Q: What does PBEsol ΔSCF on r2SCAN+rVV10 geometries give for a surface N atom (bonded to 3 Si, and to C of the adsorbate; 1.4 Å below the adsorbate-free surface's top heavy atom) beside intact adsorbed butanal on amorphous Si3N4 surface with 4.3 NH2 and 4.3 NH groups per nm² (coverage 0.86 per nm²) (remark: its lab check passed, but had no case like this; one small patch, and a learned potential made the glass; the surface is metastable, as it has a lower form; at best metastable, as a reacted form is lower)?
A: The core-level N 1s binding energy (from the vacuum level of the adsorbate-free surface, calibrated to one measured line) is 402.77 eV and the core-level N 1s binding-energy shift (relative to the substrate's own line) is 1.61 eV.

Q: What does PBEsol ΔSCF on r2SCAN+rVV10 geometries give for an N atom (bonded to H and 2 C, and to Zn of the surface; donating an H bond to O) of intact adsorbed HNMe2 on bare, unpassivated amorphous InGaZnO4 (coverage 0.86 per nm²) (remark: its lab check passed, but had no case like this; one small patch, and a learned potential made the glass)?
A: The core-level N 1s binding energy (from the vacuum level of the adsorbate-free surface, calibrated to one measured line) is 406.13 eV.

Q: What does r2SCAN ΔSCF on r2SCAN+rVV10 geometries give for an N atom (bonded to 2 C, and to Si of the surface) of intact adsorbed pyridine on fluorine-terminated (101) surface of α-cristobalite SiO2 with 4.9 F atoms/nm² (coverage 0.61 per nm²) (remark: its lab check passed, but had no case like this)?
A: The core-level N 1s binding energy (from the vacuum level of the adsorbate-free surface, calibrated to one measured line) is 406.33 eV.

Q: What does HSE06 ΔSCF on r2SCAN+rVV10 geometries give for an N atom (in C2H6N; bonded to 2 C, and to Hf of the surface) of the adsorbed product of the step HfCp(NMe2)3 → Hf(C5H5)(NMe2)2* + NMe2* on pristine (-111) facet of m-HfO2 (coverage 0.76 per nm²) (remark: its lab check passed, but had no case like this; the product may have lower forms)?
A: The core-level N 1s binding energy (from the vacuum level of the adsorbate-free surface, calibrated to one measured line) is 402.13 eV.

Q: What does r2SCAN ΔSCF on r2SCAN+rVV10 geometries give for an N atom (bonded to 2 C and Si; one of 3 alike) of intact adsorbed SiH(NMe2)3 on Ru(0001), with a quarter layer of O in hcp hollows (2×2) (coverage 0.99 per nm²) (remark: its lab check passed, but had no case like this; at best metastable, as a reacted form is lower)?
A: The core-level N 1s binding energy (from the Fermi level, calibrated to one measured line) is 398.99 eV.

Task: estimate the r2SCAN ΔSCF on r2SCAN+rVV10 geometries result for an N atom (in C6H14NSi; bonded to 2 C and Si) of reacted SiH3(NiPr2) (split into C6H14NSi (on Rh) and 3 × H (on Rh)) on bare Rh(111) (coverage 1.01 per nm²) (remark: its lab check passed, but had no case like this; other products may be lower).
Answer: core-level N 1s binding energy (from the Fermi level, calibrated to one measured line) 397.83 eV

Task: estimate the HSE06 ΔSCF on r2SCAN+rVV10 geometries result for an N atom (in C9H24HfN3; bonded to 2 C and Hf; one of 3 alike) of the adsorbed product of the step Si-H* + Hf(NEtMe)4 → Si-Hf(NEtMe)3* + HNEtMe on Si(111), with one H on each top Si atom (coverage 0.87 per nm²) (remark: its lab check passed, but had no case like this; the product may have lower forms).
Answer: core-level N 1s binding energy (from the vacuum level of the adsorbate-free surface, calibrated to one measured line) 402.98 eV

Q: What does RPBE ΔSCF on r2SCAN+rVV10 geometries give for an N atom (in C4H12NSi; bonded to 2 C and Si, and to Ti of the surface) of the adsorbed product of the step SiMe2(NMe2)2 → SiMe2(NMe2)* + NMe2* on bare TiN(100) (coverage 0.86 per nm²) (remark: its lab check passed, but had no case like this; the product may have lower forms; the hole is probably overscreened in this small cell)?
A: The core-level N 1s binding energy (from the Fermi level, calibrated to one measured line) is 399.44 eV and the core-level N 1s binding-energy shift (relative to the substrate's own line) is 2.22 eV.

Q: What does r2SCAN ΔSCF on r2SCAN+rVV10 geometries give for an N atom (in C8H24N4Ta; bonded to 2 C and Ta, and to Mo of the surface; N-C 1.46 to 1.47 Å, N-Ta 2.15 Å, N-surface Mo 2.27 Å) of reacted Ta(NMe2)5 (split into C8H24N4Ta (on Mo) and C2H6N (on Mo)) on Mo(110) (clean surface) (coverage 0.89 per nm²) (remark: its lab check passed, but had no case like this; other products may be lower)?
A: The core-level N 1s binding energy (from the Fermi level, calibrated to one measured line) is 398.96 eV.

Q: What does PBEsol ΔSCF on r2SCAN+rVV10 geometries give for an N atom (in C4H13N2OZr; bonded to 2 C and Zr, and to Zr of the surface) of the adsorbed product of the step O-Zr(NMe2)3* + H2O → O-Zr(NMe2)2(OH)* + HNMe2 (earlier: Zr(NMe2)4 binds at O-H and loses NMe2 as HNMe2) on hydroxylated monoclinic ZrO2(-111), with 4.5 bridging OH per nm² (coverage 0.75 per nm²) (remark: its lab check passed, but had no case like this; the product may have lower forms)?
A: The core-level N 1s binding energy (from the vacuum level of the adsorbate-free surface, calibrated to one measured line) is 402.77 eV.

Task: estimate the r2SCAN ΔSCF on r2SCAN+rVV10 geometries result for a surface N atom (bonded to 4 Al; 2.5 Å below the surface's top heavy atom; one of 5 alike) of AlN(0001) with a 3:4 ratio of adsorbed F to top-layer Al (remark: its lab check passed, but had no case like this; the slab has an unscreened polarization field).
Answer: core-level N 1s binding energy (from the vacuum level, calibrated to one measured line) 402.88 eV and final-state (screening) part of the N 1s shift (relative to the substrate's own line) 0.28 eV